Calculated properties

r2SCAN gives the point defect Cd_{Ba} in rhombohedral barium titanate (space group R3m) a d_min(Cd–O), q = +2 of 2.28 Å, an off-center distance of the Cd dopant, charge state +2 of 0.50 Å, a d_min(Cd–O), q = 0 of 2.33 Å and an off-center distance of the Cd dopant, charge state 0 of 0.53 Å.

DD-RSH-CAM predicts that the point defect Cd_{Li} in rhombohedral lithium niobate (space group R3c) has a d_min(Cd–O), q = +1 of 2.16 Å, an off-center distance of the Cd dopant, charge state +1 of 0.23 Å, a d_min(Cd–O), q = 0 of 2.17 Å and an off-center distance of the Cd dopant, charge state 0 of 0.18 Å.

r2SCAN gives the point defect Cd_{Ti} in cubic perovskite strontium titanate a d_min(Cd–O), q = 0 of 2.12 Å, an off-center distance of the Cd dopant, charge state 0 of 0.16 Å, a d_min(Cd–O), q = -2 of 2.14 Å and an off-center distance of the Cd dopant, charge state -2 of 0.00 Å.